First-principles data

orthorhombic Zn$_{3}$HgSSe$_{2}$Te (#25); HSE06; energy of mixing from Hg4SSe2Te and Zn4SSe2Te in the Pmm2 structure 11.97 meV/atom